First-principles data

formula, symmetry, system, functional, DOS within ~0.2 eV of E_F [states/eV per atom]
(100)-oriented InIr2Hf surface, "I4/mmm, no. 139", 8.6 Å film, r2SCAN+D3(BJ)+SOC, 0.536